| Compound | Symmetry | Method | Result |
|---|---|---|---|
| tetragonal titanium niobium gold nitride Ti2NbAuN | P4/mmm | r²SCAN | Im ε_inter at ħω = 3 eV 11; Im ε_inter at ħω = 5 eV 6.4 |
| monoclinic tin tantalum selenide Sn2TaSe6 | C2/m | r²SCAN+rVV10 | Im ε_inter at ħω = 0.5 eV 2.4; Im ε_inter at ħω = 0.75 eV 3.0; Im ε_inter at ħω = 1 eV 5.2; Im ε_inter at ħω = 1.25 eV 8.4; Im ε_inter at ħω = 1.5 eV 12; Im ε_inter at ħω = 2 eV 10 |
| ScHf3Sn2C2 | P3m1 | r²SCAN | Im ε_inter at ħω = 0.5 eV 39; Im ε_inter at ħω = 0.75 eV 32; Im ε_inter at ħω = 1 eV 26; Im ε_inter at ħω = 1.25 eV 21; Im ε_inter at ħω = 1.5 eV 17; Im ε_inter at ħω = 2 eV 16 |
| YNb4N6 | Cmcm | r²SCAN | Im ε_inter at ħω = 3 eV 7.5; Im ε_inter at ħω = 5 eV 8.8 |
| BaCuMg2Se4 | Cmcm | r²SCAN | Im ε_inter at ħω = 0.5 eV 20; Im ε_inter at ħω = 0.75 eV 5.1; Im ε_inter at ħω = 1 eV 2.9; Im ε_inter at ħω = 1.25 eV 1.4; Im ε_inter at ħω = 1.5 eV 1.2; Im ε_inter at ħω = 2 eV 1.5 |
| tetragonal palladium gold antimonide Pd2AuSb | P4/mmm | r²SCAN | Im ε_inter at ħω = 0.5 eV 46; Im ε_inter at ħω = 0.75 eV 36; Im ε_inter at ħω = 1 eV 35; Im ε_inter at ħω = 1.25 eV 34; Im ε_inter at ħω = 1.5 eV 27; Im ε_inter at ħω = 2 eV 20 |
| hexagonal intermetallic Y3IrAu2In3 | P-62m | r²SCAN | Im ε_inter at ħω = 0.5 eV 43; Im ε_inter at ħω = 0.75 eV 35; Im ε_inter at ħω = 1 eV 28; Im ε_inter at ħω = 1.25 eV 17; Im ε_inter at ħω = 1.5 eV 15; Im ε_inter at ħω = 2 eV 18 |
| Sr2Au6Al3 | R-3c | r²SCAN | Im ε_inter at ħω = 0.5 eV 88; Im ε_inter at ħω = 0.75 eV 56; Im ε_inter at ħω = 1 eV 43; Im ε_inter at ħω = 1.25 eV 34; Im ε_inter at ħω = 1.5 eV 26; Im ε_inter at ħω = 2 eV 15 |
| hexagonal intermetallic Ba2Mg6Ga3 | P-62m | r²SCAN | Im ε_inter at ħω = 3 eV 11; Im ε_inter at ħω = 5 eV 2.8 |
| monoclinic Pd8B2As | C2/m | r²SCAN | Im ε_inter at ħω = 3 eV 12; Im ε_inter at ħω = 5 eV 7.1 |
| tetragonal intermetallic TaV4Ru5 | P4/mmm | r²SCAN | Im ε_inter at ħω = 0.5 eV 93; Im ε_inter at ħω = 0.75 eV 52; Im ε_inter at ħω = 1 eV 34; Im ε_inter at ħω = 1.25 eV 31; Im ε_inter at ħω = 1.5 eV 35; Im ε_inter at ħω = 2 eV 37 |
| La2InSn8 | P4/mmm | r²SCAN | Im ε_inter at ħω = 0.5 eV 116; Im ε_inter at ħω = 0.75 eV 93; Im ε_inter at ħω = 1 eV 64; Im ε_inter at ħω = 1.25 eV 43; Im ε_inter at ħω = 1.5 eV 32; Im ε_inter at ħω = 2 eV 24 |
| rhombohedral lithium platinum fluoride LiPtF6 | R-3 | r²SCAN | Im ε_inter at ħω = 3 eV 1.1; Im ε_inter at ħω = 5 eV 0.00 |
| rhombohedral PaHSeCl | R3m | r²SCAN+rVV10 | Im ε_inter at ħω = 0.5 eV 6.7; Im ε_inter at ħω = 0.75 eV 3.4; Im ε_inter at ħω = 1 eV 1.9; Im ε_inter at ħω = 1.25 eV 1.6; Im ε_inter at ħω = 1.5 eV 1.1; Im ε_inter at ħω = 2 eV 0.13 |
| CaTiNbIr2 | I-4m2 | r²SCAN | Im ε_inter at ħω = 3 eV 11; Im ε_inter at ħω = 5 eV 15 |
| tetragonal yttrium platinum antimonide Y5Pt2Sb | I4/mcm | r²SCAN | Im ε_inter at ħω = 3 eV 9.4; Im ε_inter at ħω = 5 eV 7.8 |
| orthorhombic intermetallic Y6Rh5In | Immm | r²SCAN | Im ε_inter at ħω = 3 eV 9.6; Im ε_inter at ħω = 5 eV 9.8 |
| hexagonal zirconium antimonide ZrSb | P63/mmc | r²SCAN+rVV10 | Im ε_inter at ħω = 3 eV 13; Im ε_inter at ħω = 5 eV 9.7 |
| tetragonal intermetallic Ti4Fe5Zn | P4/mmm | r²SCAN | Im ε_inter at ħω = 3 eV 18; Im ε_inter at ħω = 5 eV 8.5 |
| tetragonal intermetallic Zn2InAl2 | I4/mmm | r²SCAN | Im ε_inter at ħω = 3 eV 12; Im ε_inter at ħω = 5 eV 1.8 |
| orthorhombic calcium yttrium copper silicide CaYCuSi3 | Fmmm | r²SCAN | Im ε_inter at ħω = 0.5 eV 12; Im ε_inter at ħω = 0.75 eV 12; Im ε_inter at ħω = 1 eV 18; Im ε_inter at ħω = 1.25 eV 12; Im ε_inter at ħω = 1.5 eV 15; Im ε_inter at ħω = 2 eV 17 |
| tetragonal intermetallic Er2Os3Ga10 | P4/mbm | r²SCAN | Im ε_inter at ħω = 3 eV 19; Im ε_inter at ħω = 5 eV 14 |
| hexagonal intermetallic LaHfPd4Al2 | P-6m2 | r²SCAN | Im ε_inter at ħω = 3 eV 13; Im ε_inter at ħω = 5 eV 8.3 |
| tetragonal intermetallic Fe5Ni4 | I4/mmm | r²SCAN | Im ε_inter at ħω = 0.5 eV 33; Im ε_inter at ħω = 0.75 eV 30; Im ε_inter at ħω = 1 eV 27; Im ε_inter at ħω = 1.25 eV 26; Im ε_inter at ħω = 1.5 eV 29; Im ε_inter at ħω = 2 eV 26 |